Computed values

O vacancy with added NH near the interface of amorphous HfO2 on amorphous In2O3, 2.0 Å into the amorphous HfO2 from interface 1 by r²SCAN (remark: one site in one model; a lower state of another sort isn't counted; a lower structure may be missing; the passivant doesn't stay bonded at the defect; the defect moves or rebonds away from this site; a nearby site is lower; not checked against measurements) => binding energy relative to an isolated NH radical (positive if bound) with the Fermi level at the valence band maximum of amorphous In2O3 5.13 eV